RPBE at r2SCAN's lattice run on bixbyite In2O3 in Ia-3, N on O's site next to Sn on In's site, charge 0, C1 symmetry, local vibrational mode: the only one (remark: its lab check passed, but had no case like this) finished: harmonic vibrational frequency = 704 cm-1
DFT-HSE06 run on α-Al2O3 in R-3c, Ag on Al's site, net spin 0 μB at charge +2 and 1 μB at charge +1 (remark: such barriers missed their lab check, and real ones can be far lower) finished: height of the crossing point above the initial-state minimum in the configuration coordinate diagram, hole capture at q = +1 = 0.01 eV, Marcus hole-capture barrier, q = +1 = 0.02 eV
HSE06 on r2SCAN geometries run on an extra Tl atom in amorphous Al2O3, charge +3, Fermi level at mid-gap, mean over cells' lowest sites (remark: not checked against measurements; a learned potential made the glass) finished: formation energy with μ_Tl set to the energy of an isolated Tl atom = 2.39 eV
rev-vdW-DF2 run on alpha-cristobalite SiO2 (101) surface carrying 4.9 × 10¹⁴ single silanols/cm², band of the C-H stretch of CH bonded to two C and Ru (the higher in wavenumber of 2 such; one mode per cell) at the reacting site after the step Ru(chd)(CO)3 → Ru(chd)(CO)2* + CO (chd = 1,3-cyclohexadiene), 1.6 nm² surface cell (remark: not checked against measurements; the product may have lower forms) finished: per-cell infrared absorption intensity for light polarized normal to the surface = 2.7 km/mol
r2SCAN+rVV10 run on P21/c monoclinic Hf0.5Zr0.5O2 with 6.25% Gd and 3.12% Si cation-site substitution and 1.56% compensating O-site vacancies, 0 GPa, Zr15Hf14Gd2SiO63 quasirandom supercell, single configuration finished: calculated density = 7.691 g/cm3, effective polar-mode frequency = 341 cm-1
PW6B95-D3(BJ)//ωB97X-D3(BJ) run on metathesis reaction RuHF4 + SiH4 → RuH2F3 + SiH3F in the gas phase (remark: not checked against measurements) finished: H(TS) − H(separated reactants) at 298 K on the quartet path = 36.1 kJ/mol
PBEsol on HSE06 geometries run on 4H-SiC in P63mc, no. 186, Pt_Si center, 4H polytype, charge +1, spin 1/2, on the hexagonal site of Si, about Cs symmetry, nucleus: Si with 4 C at 1.87 to 1.90 Å, 3.14 Å from the atom with the most spin finished: atomic spin population (Voronoi partitioning) = 0.016 electrons
r2SCAN-D4//ωB97X-D3(BJ) run on gas-phase ion-pair formation e⁻ + GeH3(hmds) → GeH2(hmds)⁺ + H⁻ + e⁻, hmds: bis(trimethylsilyl)amido (remark: not checked against measurements) finished: thermodynamic threshold (T = 0 K) = 8.95 eV
G0W0@ωB97X-D3(BJ)//ωB97X-D3(BJ) run on gaseous ZrCl(OMe)2, name: chlorodimethoxozirconium (remark: not checked against measurements) finished: BE of occupied level 13 (levels counted from the highest, degeneracies grouped) = 15.9 eV, BE of occupied level 14 (levels counted from the highest, degeneracies grouped) = 22.2 eV, BE of occupied level 15 (levels counted from the highest, degeneracies grouped) = 23.6 eV, BE of occupied level 16 (levels counted from the highest, degeneracies grouped) = 30.2 eV, BE of occupied level 17 (levels counted from the highest, degeneracies grouped) = 36.2 eV, BE of occupied level 18 (levels counted from the highest, degeneracies grouped) = 37.4 eV
scalar-relativistic MP2 run on single gas-phase pair of neutral Os and Ir atoms, pair energy minus the sum of the isolated-atom energies, lowest state found (remark: not checked against measurements; lacks spin-orbit coupling, which matters here; far from CCSD(T), as second order isn't enough) finished: interatomic potential energy U(r) at r = 1.6 Å = 7.918 eV, interatomic potential energy U(r) at r = 1.8 Å = -2.242 eV
RPBE//rev-vdW-DF2 run on reaction HMe-amd* → Me-amd* + H* on Al-terminated Ni2Al3(10-11), HMe-amd: N,N'-dimethylacetamidine, Me-amd: N,N'-dimethylacetamidinate (remark: not checked against measurements) finished: surface reaction energy ΔE, each adsorbate in its own cell = -0.82 eV
DFT-HSE06 run on C at an interstitial site near the interface between (1-100)-oriented 4H-SiC and its SiO2 overlayer, in a-SiO2, 1.1 Å from interface 1, nearest neighbours 1 C + 1 O (q = +2) and 1 O (q = -2) (remark: one site in one model; includes a wider rearrangement of the stack; its rebonding leaves an atom further out short of a bond; this method missed its lab check) finished: vertical +1 → 0 trap level referenced to the VBM of 4H-SiC = 2.15 eV, E_rel (q: +1 → 0, after the vertical transition) = 0.65 eV, mass-weighted structural difference between the equilibrium geometries in charge states +1 and 0 = 1.6 amu^½ Å